formula; case; functional; remark; nuclear quadrupole coupling constant C_Q of ¹⁷O [MHz]
low-density amorphous structure of InGaZnO4 at 4.75 grams per cubic centimetre; "O atom (bonded to 1 In, 1 Ga and 1 Zn; 2.65 Å from the defect) at interstitial H (charge -1; as H on metal; nearest metals Ga at 1.6 Å, Zn at 2.4 Å, Ga at 3.3 Å, Zn at 3.4 Å and Zn at 3.5 Å)"; HSE06 on r²SCAN geometries; "such values missed their lab check; a learned potential made the glass; usually not the lowest form at this charge"; 4.09